First-principles data

- CuGaTeSe in Cc, at 600 K: r2SCAN+rVV10 median free path ℓ of the phonons that carry heat 61 nm, median phonon group velocity (heat-carrying modes) 2.2 km s⁻¹, median relaxation time of heat-carrying phonons 26 ps
- Na2Ca3Br8 in C2/m, at 300 K: r2SCAN+rVV10 median free path ℓ of the phonons that carry heat 9.5 nm, median phonon group velocity (heat-carrying modes) 1.3 km s⁻¹, median relaxation time of heat-carrying phonons 6.4 ps
- SrFeTeO6 in C2, at 600 K: r2SCAN+U median free path ℓ of the phonons that carry heat 11 nm, median phonon group velocity (heat-carrying modes) 2.9 km s⁻¹, median relaxation time of heat-carrying phonons 3.9 ps
- cubic YSc₃O₆ in Ia3̄, temperature: 600 K: DFT (r2SCAN) median free path ℓ of the phonons that carry heat 28 nm, median phonon group velocity (heat-carrying modes) 3.9 km s⁻¹, median relaxation time of heat-carrying phonons 5.4 ps
- monoclinic Mn₅CrO₈ in C2/m, temperature: 300 K: r2SCAN+U median free path ℓ of the phonons that carry heat 64 nm, median phonon group velocity (heat-carrying modes) 3.4 km s⁻¹, median relaxation time of heat-carrying phonons 16 ps
- rhombohedral Ba₆SrZr(BO₃)₆ in R3̄, temperature: 300 K: DFT (r2SCAN) median free path ℓ of the phonons that carry heat 24 nm, median phonon group velocity (heat-carrying modes) 2.3 km s⁻¹, median relaxation time of heat-carrying phonons 8.5 ps
- trigonal CoSb₂O₆ in P3̄1m, temperature: 600 K: r2SCAN+U median free path ℓ of the phonons that carry heat 19 nm, median phonon group velocity (heat-carrying modes) 3.1 km s⁻¹, median relaxation time of heat-carrying phonons 5.0 ps
- monoclinic Mg₅CdS₆ in C2/m, temperature: 600 K: DFT (r2SCAN) median free path ℓ of the phonons that carry heat 11 nm, median phonon group velocity (heat-carrying modes) 3.5 km s⁻¹, median relaxation time of heat-carrying phonons 3.3 ps